Computed values

LAK on r2SCAN geometries run on amorphous ternary oxide containing indium and gallium in a mole ratio of 1 to 5, O atom (bonded to 3 Ga; 2.65 Å from the defect) at interstitial H (charge +1; as a hydroxyl; nearest metals Ga at 2.4 Å, Ga at 2.5 Å, In at 2.5 Å, Ga at 2.7 Å and Ga at 3.3 Å) (remark: such values missed their lab check; a learned potential made the glass) finished: ¹⁷O C_Q = 7.06 MHz
HSE06 on r2SCAN+rVV10 geometries run on wurtzite-type ZnO with lithium substituted on 4.17% and aluminum on 4.17% of the cation sites, σ = 0, Zn44Li2Al2O48 SQS (one configuration), lowest path found for P reversal of 48 f.u., no constraint on the path (remark: not checked against measurements) finished: switching barrier E_b = 49.5 meV per formula unit
DFT (r2SCAN) run on YAG (Y3Al5O12) [Ia-3d], Bi on Y's site finished: Bader charge of the Bi atom in charge state +2 = 2.52 e, Bader charge of the Bi atom in charge state +1 = 2.22 e, Bader charge of the Bi atom in charge state 0 = 2.00 e
HSE06 + one-dimensional multiphonon theory run on beta-trisilicon tetranitride, substitutional carbon on the silicon site (CSi), net magnetization 1 μB (q = -1), 0 μB (q = -2) (remark: one charge is never the lowest (negative U); such values missed their lab check badly, and real capture can be far faster) finished: direct multiphonon-emission cross section for conduction-band electron capture at room temperature, q = -1 = 1.7e-16 cm², direct multiphonon-emission cross section for conduction-band electron capture at 150 K, q = -1 = 2.6e-17 cm², direct multiphonon-emission cross section for conduction-band electron capture at 450 K, q = -1 = 3.6e-16 cm², nonradiative electron capture coefficient at room temperature, direct multiphonon emission, for a center initially in charge state -1 = 2.3e-09 cm³/s, E_a of the electron capture cross section around 300 K, defect initially in charge state -1 = 0.06 eV